DFT results

Within GGA-PBEsol, a copper substitutional on nickel (4-fold site) in Y₂IrNi₃Ga₄ [C222, #21] (1 in 9) is found to have an a of 5.609 angstrom, a b-axis lattice constant of 5.617 angstrom, a unit-cell parameter c of 10.23 angstrom, a mean dopant-site bond length (CN = 4) of 2.488 angstrom and a relative change in volume per atom of 0.253 %.
double perovskite Sr₂CoNbO₆ [Fm-3m, #225] was studied in GGA-PBEsol, where its calculated maximum gap around the Fermi energy equals 0.654 eV and its calculated highest occupied to lowest unoccupied eigenvalue gap equals 0.654 eV.
A neutral S-on-As antisite in ScAsS [P4/nmm] (48-atom cell, from the pure elements) was studied in GGA-PBEsol (remark: doubtful), where its ΔEf equals -0.1 eV.
Within HSE06 hybrid DFT, a neutral copper vacancy (3-fold site) in covellite copper(II) sulphide (36-atom cell) is found to have a DOS within ~0.4 eV of EF of 0.286 states/eV per atom.
Within SevenNet-l3i5 (machine-learned potential), In substituting for Y in SrY2O4 [Fd-3m] (1 in 8) is found to have a ΔE_sub of 5.1 eV.
A sheet of LaH2I [R-3m] (1 layer) was studied in rVV10, where its ΔHf equals -1.1 eV/atom.
Within HSE06 hybrid DFT, an aluminum substitutional on cadmium (site 2 of 6) in cadmium monoxide (CdO) [P3m1, #156] (1 in 24) is found to have a calculated maximum gap around the Fermi energy of 0.633 eV and a calculated highest occupied to lowest unoccupied eigenvalue gap of 0.000 eV. When undoped CdO (Fm-3m) is measured, the optical gap is 2.2 eV.
A neutral sulfur vacancy (next to 1 Hf and 2 Zr) in a sheet of HfZr₂S₃Se₃ (27-atom cell, from the pure elements) was studied in HSE06 hybrid DFT (remark: doubtful: it includes the strain energy of another functional's geometry), where its ΔEf equals 3.7 eV.
Within GGA-PBEsol, the (010) surface of Hf₂WTiO₈ [Immm, #71] (10.0 Å film) is found to have a DOS within ~0.2 eV of EF of 0.278 states/eV per atom, a spin polarization ratio near the Fermi energy of 74.70 % and a largest local spin magnetic moment μ_spin of 0.837 μ_B.
Within PET-OMAD-S (machine-learned potential), Hf₃Ti₃In₂ [Pmm2, #25] is found to have a cell volume per atom of 19 Å3/atom.
A neutral indium-on-gallium antisite defect (site 1 of 3) in In₃Ga₃Se₅Te [P3m1, #156] (48-atom cell, from the pure elements) was studied in PET-OMAD-S+D3(BJ) (machine-learned potential), where its ΔEf equals 0.3 eV.
Within SCAN+rVV10, Pb₅SSe₃Te [Cm, #8] (remark: doubtful: the cells may differ in a second way, such as a distortion that only some of them made, so their differences needn't come from the stated change) is found to have a calculated maximum gap around the Fermi energy of 0.717 eV and a calculated highest occupied to lowest unoccupied eigenvalue gap of 0.717 eV.
Within HSE06 hybrid DFT, a neutral yttrium-on-indium antisite defect in Y₃Sc₂InN₆ [P4mm, #99] (48-atom cell, from the pure elements) (remark: doubtful: it includes the strain energy of another functional's geometry) is found to have a ΔEf of -4.3 eV.
Within HSE06 hybrid DFT, the (001) surface of CrCu₈ [I4/mmm, #139] (7.3 Å film) (remark: doubtful: it includes the strain energy of another functional's geometry) is found to have a surface energy of 1.4 J m⁻².
Se substituting for S in a sheet of YZnPS (1 in 8) was studied in DFT-LDA, where its CBM depth below vacuum equals 5.4 eV.
Within GGA-PBEsol, a neutral ytterbium vacancy in Yb₄Bi₃ [I-43d, #220] (28-atom cell, Yb-rich) is found to have a ΔEf of 2.4 eV.